First-principles data

Within r2SCAN+SOC, α-MoB2 (P6/mmm) is found to have a formation energy of -0.27 eV per atom. In the lab, MoB2 (P6/mmm) shows a formation enthalpy of -96.2 kJ/mol (hexagonal, 298 K).
Within r2SCAN, RuIrAgCu (P3m1) is found to have a formation energy of 0.19 eV per atom.
Within rSCAN, tantalum zirconium carbide (Ta2ZrC3) (#139) is found to have a formation energy of -0.86 eV per atom.
Within r2SCAN, titanium vanadium carbide (TiVC2) (#123) is found to have a formation energy of -0.80 eV per atom.
Within r2SCAN, GeSiO4 (#82) is found to have a formation energy of -2.40 eV per atom.
the Ta-Ru-Rh-Ti compound TaRuRhTi (#99) was studied in WC, where its formation energy equals -0.57 eV per atom.
AlB3N4 (#215) was studied in LDA, where its formation energy equals -1.38 eV per atom.
the Ti-Ta-Co compound TiTaCo6 (#187) was studied in r2SCAN, where its formation energy equals -0.06 eV per atom.
molybdenum aluminum nitride (MoAlN2) (#156) was studied in PBE (remark: doubtful: it includes the strain energy of another functional's geometry), where its formation energy equals -0.66 eV per atom.
wurtzite ZnO (P63mc) was studied in PBEsol, where its formation energy equals -1.49 eV per atom. As measured, it has a formation enthalpy of -348 kJ/mol, or -1.803 eV/atom (zincite, 298 K).
Within PBEsol, hafnium tantalum tungsten nitride (Hf2TaWN2) (#99) is found to have a formation energy of -0.55 eV per atom.
vanadium thallium sulfide (V2TlS2) (#139) was studied in PBEsol, where its formation energy equals -0.69 eV per atom.